Simulation summary

Calculations on CaSn₂Bi [P4/mmm, tetragonal] with r2SCAN+rVV10 yield a real relative permittivity (n² − k²) at 633 nm of -24 and an optical dielectric constant (imaginary part, 633 nm) of 19.
With DFT (r2SCAN), we obtain for CaSiB [P-6m2] a volume-normalised absorption cross-section of a small spherical particle in water over 400–700 nm of 14 μm²/μm³ and a volume-normalised absorption cross-section of a small spherical particle in water over 700–1350 nm of 17 μm²/μm³.